Calculations on the Si adatom on Si/W-terminated C11b WSi2(103) (ideal cut) with r2SCAN (remark: not checked against measurements; this ideal face wouldn't be stable in equilibrium) yield a Vineyard attempt frequency across [010] of 5.0 THz and an imaginary frequency at the top of the migration barrier across [010], given as a positive number of 3.2 THz.

Calculations on the palladium adatom on the Si termination of MnP-type PdSi(001) (bulk-terminated, minimum-surface-energy termination) with r2SCAN (remark: not checked against measurements; its lowest form is 2 × Si vacancy plus 2 × Si adatom plus Pd adatom; a lower path may exist; a lower form of the defect may exist; may depend on the cell's size; this ideal face wouldn't be stable in equilibrium) yield a Vineyard attempt frequency across [010] of 27 THz and an imaginary frequency at the top of the migration barrier across [010], given as a positive number of 1.7 THz.